(100) Ta₃NbV surface in C2/m, 13.2 Å film; PET-OMat-S (machine-learned potential); surface energy 2.3 J/m2
BeZnSn2As4 in I-42m, (100) surface, 5.8 Å film; DFT (PBEsol); surface energy 0.8 J/m2
(112̄0) Ga₃AlAs₃Sb surface in R3m, 8.2 Å film; HSE06 hybrid DFT; surface energy 0.6 J/m2
Ir3CuZn4 in I4/mmm, (100) surface, 8.4 Å film; PET-MAD-S 1.6 (machine-learned potential); surface energy 1.8 J/m2
(101̄1) Pd₃S₂ surface in R32, 13.1 Å film; DFT (PBEsol); surface energy 0.7 J/m2
(001) Ca₂W₂N₅ surface in C2/m, 22.8 Å film; PET-MAD-S 1.6 (machine-learned potential); surface energy 0.6 J/m2
Ca2NF in Fd-3m, (001) surface, 7.4 Å film; PET-MAD-S 1.6 (machine-learned potential); surface energy 0.7 J/m2
(001) α-cristobalite SiO₂ surface, 12.3 Å film; DFT (PBEsol); surface energy 2.1 J/m2; vs expt.: SiO2 (amorphous): mean surface energy = 0.259 J/m² (296 K, surface enthalpy, dried precipitated silica gel, heat of solution calorimetry)
FeSeS in P21/c, (010) surface, 8.3 Å film; r2SCAN+rVV10; surface energy 1.5 J/m2
(112̄0) Ba₄PdCuZn₂ surface in P6̄m2, 11.2 Å film; HSE06 hybrid DFT (remark: doubtful: it includes the strain energy of another functional's geometry); surface energy 0.5 J/m2
LaCu2GaGe in P4/nmm, (100) surface, 4.2 Å film; r2SCAN+SOC (remark: doubtful: it includes the strain energy of another functional's geometry); surface energy 1.3 J/m2
(010) Ni₂SeTe₂ surface in P1̄, 10.6 Å film; BLYP (remark: doubtful: it includes the strain energy of another functional's geometry); surface energy 0.3 J/m2
(100) Pd₂Au₈Al surface in C2/m, 20.7 Å film; HSEsol (remark: doubtful: it includes the strain energy of another functional's geometry); surface energy 1.4 J/m2
(010) Rh₂Ni surface in Pmmn, 9.2 Å film; HSE06 hybrid DFT (remark: doubtful: it includes the strain energy of another functional's geometry); surface energy 2.0 J/m2
(112̄0) SrCoNi₂ surface in R3̄m, 6.0 Å film; DFT (PBEsol); surface energy 1.5 J/m2
(111) L12 TiRh₃ surface, 6.6 Å film; r2SCAN meta-GGA; surface energy 2.4 J/m2
(110) Nb₅Cu surface in P4/mmm, 4.7 Å film; GAM (remark: doubtful: it includes the strain energy of another functional's geometry); surface energy 2.5 J/m2
BaMgAgGe2 in I-4m2, (100) surface, 6.8 Å film; r2SCAN meta-GGA; surface energy 0.9 J/m2
(110) CaNiIn₄ surface in Cmcm, 12.7 Å film; HSE06 hybrid DFT (remark: doubtful: it includes the strain energy of another functional's geometry); surface energy 0.9 J/m2
Ti3Ru2Pt in P4/mmm, (110) surface, 6.6 Å film; r2SCAN+SOC (remark: doubtful: it includes the strain energy of another functional's geometry); surface energy 2.1 J/m2
(112̄0) Co₂Ag₃Cu surface in P3m1, 8.1 Å film; HSE12s (remark: doubtful: it includes the strain energy of another functional's geometry); surface energy 0.9 J/m2
Ba3Ge4 in Immm, (010) surface, 12.4 Å film; HSE06 hybrid DFT (remark: doubtful: it includes the strain energy of another functional's geometry); surface energy 0.8 J/m2
(010) Ba₂AgCu surface in P2₁/m, 9.3 Å film; PET-OMAD-S (machine-learned potential); surface energy 0.4 J/m2
(001) SrMg₆La₅ surface in Immm, 8.4 Å film; HSE06 hybrid DFT (remark: doubtful: it includes the strain energy of another functional's geometry); surface energy 0.8 J/m2